First-principles data

We ran r²SCAN on Cs₂Zn₃ScF₁₂ (R3̄m, #166) and found that its ε″ (interband, 3 eV) is 0.10 and its ε″ (interband, 5 eV) is 0.02.
When In₄BiTe₂ (I4₁/amd, #141) is calculated with r2SCAN+rVV10, the ε″ (interband, 3 eV) is 16 and the ε″ (interband, 5 eV) is 4.9.
When SrCaAg₄In₂ (R3̄m, #166) is calculated with r²SCAN, the ε″ (interband, 0.5 eV) is 61, the ε″ (interband, 0.75 eV) is 45, the ε″ (interband, 1 eV) is 27, the ε″ (interband, 1.25 eV) is 14, the ε″ (interband, 1.5 eV) is 10 and the ε″ (interband, 2 eV) is 6.4.
When Ti₃MnPd₂Al₃ (P6̄2m, #189) is calculated with r²SCAN, the ε″ (interband, 3 eV) is 17 and the ε″ (interband, 5 eV) is 9.4.
We ran r²SCAN on VRuIrPt (Pmmm) and found that its ε″ (interband, 0.5 eV) is 45, its ε″ (interband, 0.75 eV) is 67, its ε″ (interband, 1 eV) is 73, its ε″ (interband, 1.25 eV) is 70, its ε″ (interband, 1.5 eV) is 59 and its ε″ (interband, 2 eV) is 51.
When CaNi2Ge (P63/mmc) is calculated with r²SCAN, the ε″ (interband, 0.5 eV) is 15, the ε″ (interband, 0.75 eV) is 7.0, the ε″ (interband, 1 eV) is 6.0, the ε″ (interband, 1.25 eV) is 8.8, the ε″ (interband, 1.5 eV) is 16 and the ε″ (interband, 2 eV) is 9.2.
We ran r²SCAN on Ni₂Cu₃In (P6/mmm, #191) and found that its ε″ (interband, 0.5 eV) is 65, its ε″ (interband, 0.75 eV) is 37, its ε″ (interband, 1 eV) is 38, its ε″ (interband, 1.25 eV) is 23, its ε″ (interband, 1.5 eV) is 14 and its ε″ (interband, 2 eV) is 14.
When Y₂AsP (R3̄m, #166) is calculated with r²SCAN, the ε″ (interband, 3 eV) is 8.9 and the ε″ (interband, 5 eV) is 8.8.
We ran r²SCAN on Zr4Ga3 (P6/mmm) and found that its ε″ (interband, 0.5 eV) is 37, its ε″ (interband, 0.75 eV) is 41, its ε″ (interband, 1 eV) is 51, its ε″ (interband, 1.25 eV) is 33, its ε″ (interband, 1.5 eV) is 27 and its ε″ (interband, 2 eV) is 24.
When MgAuZn2 (Pmmn) is calculated with r²SCAN, the ε″ (interband, 0.5 eV) is 56, the ε″ (interband, 0.75 eV) is 74, the ε″ (interband, 1 eV) is 48, the ε″ (interband, 1.25 eV) is 29, the ε″ (interband, 1.5 eV) is 22 and the ε″ (interband, 2 eV) is 27.
We ran r2SCAN+rVV10 on La5As4S (Immm) and found that its ε″ (interband, 3 eV) is 7.0 and its ε″ (interband, 5 eV) is 7.2.
We ran r²SCAN on Cu₂AuGa (I4̄m2, #119) and found that its ε″ (interband, 0.5 eV) is 47, its ε″ (interband, 0.75 eV) is 37, its ε″ (interband, 1 eV) is 27, its ε″ (interband, 1.25 eV) is 23, its ε″ (interband, 1.5 eV) is 14 and its ε″ (interband, 2 eV) is 8.8.
When TiVMo4 (P4/mmm) is calculated with r²SCAN, the ε″ (interband, 3 eV) is 21 and the ε″ (interband, 5 eV) is 17.
When Ca4Ru (Ibam) is calculated with r2SCAN+rVV10, the ε″ (interband, 3 eV) is 4.7 and the ε″ (interband, 5 eV) is 2.5.
We ran r²SCAN on CaNiAs₂ (P4/nmm, #129) and found that its ε″ (interband, 0.5 eV) is 100, its ε″ (interband, 0.75 eV) is 46, its ε″ (interband, 1 eV) is 18, its ε″ (interband, 1.25 eV) is 8.8, its ε″ (interband, 1.5 eV) is 8.8 and its ε″ (interband, 2 eV) is 7.8.
When FeNi3 (P-6m2) is calculated with r²SCAN, the ε″ (interband, 0.5 eV) is 51, the ε″ (interband, 0.75 eV) is 40, the ε″ (interband, 1 eV) is 32, the ε″ (interband, 1.25 eV) is 34, the ε″ (interband, 1.5 eV) is 36 and the ε″ (interband, 2 eV) is 23.
We ran r²SCAN on YPd12Sn3 (P4/mmm) and found that its ε″ (interband, 3 eV) is 13 and its ε″ (interband, 5 eV) is 7.0.
We ran r²SCAN on Ni₂Au₂In (Imma, #74) and found that its ε″ (interband, 3 eV) is 12 and its ε″ (interband, 5 eV) is 6.0.
We ran r²SCAN on NdAuPb (P6₃/mmc, #194) and found that its ε″ (interband, 0.5 eV) is 35, its ε″ (interband, 0.75 eV) is 62, its ε″ (interband, 1 eV) is 38, its ε″ (interband, 1.25 eV) is 30, its ε″ (interband, 1.5 eV) is 28 and its ε″ (interband, 2 eV) is 17.
When La₂Au₁₅Sn₂ (R3̄m, #166) is calculated with r²SCAN, the ε″ (interband, 3 eV) is 11 and the ε″ (interband, 5 eV) is 5.9.
When W₂MoAl (P4₂/mmc, #131) is calculated with r²SCAN, the ε″ (interband, 0.5 eV) is 39, the ε″ (interband, 0.75 eV) is 49, the ε″ (interband, 1 eV) is 36, the ε″ (interband, 1.25 eV) is 40, the ε″ (interband, 1.5 eV) is 37 and the ε″ (interband, 2 eV) is 30.
We ran r²SCAN on cubic perovskite BaRuO3 (Pm-3m) and found that its ε″ (interband, 3 eV) is 6.6 and its ε″ (interband, 5 eV) is 4.5.
We ran r²SCAN on TiRh2Cu (Pmmn) and found that its ε″ (interband, 3 eV) is 34 and its ε″ (interband, 5 eV) is 8.2.
We ran r²SCAN on Mg₂Rh₅InB₂ (P4/mbm, #127) and found that its ε″ (interband, 3 eV) is 11 and its ε″ (interband, 5 eV) is 7.0.